First-principles data

[r2SCAN meta-GGA] AgAlGeO4 (space group I-4), I-4 order with 33% unlike pairs: electron effective mass m* = 0.53 m_0
[MACE-MPA-0 (machine-learned potential)] ZrSiC2 (space group Pmm2): minimum optical phonon frequency ω_min at the Γ point (imaginary modes negative) = 103.0 1/cm
[r2SCAN+rVV10] Mn₄FePtNi₄ (space group #83): magnetic moment per atom = 2.2 μ_B/atom
[vdW-DF-cx] Sc₂Ir₁₁AuIn₂ (space group #139) (remark: doubtful: it includes the strain energy of another functional's geometry): ΔHf = -0.2 eV/atom
[DFT (PBEsol)] Ti₂WPt₃ (space group #156), pressure: 12 GPa: DOS spin polarization near EF = -0.61 %, largest on-site spin moment = 0.162 μB
[PET-OMat-S (machine-learned potential)] MnZn₄Sn (space group #160) (remark: doubtful): isotropic shear modulus μ (Hill approximation) = 11.05 GPa, Hill-averaged Young's modulus = 31.20 GPa, ω_max(Γ) of the simulation cell = 260.8 1/cm, polycrystalline Poisson's ratio ν (Hill average) = 0.412, longitudinal wave speed cL in a polycrystal = 3.214 km s⁻¹, transverse sound velocity vt of the polycrystalline aggregate = 1.244 km s⁻¹
[HSE06 hybrid DFT] Co₂Al₂Pb (space group #164) (remark: doubtful: it includes the strain energy of another functional's geometry): ΔHf = 0.2 eV/atom
[DFT (PBEsol)] Co6SnTeSe (space group I4mm), no spin: volume per atom = 14 Å3/atom